## tetragonal W5Si3 (110)/tetragonal Hf3Si2 (100) interface
r²SCAN+rVV10 results
work of separation: 4.33 J/m²
shortest distance across: 2.41 Å
contact potential: 1.19 eV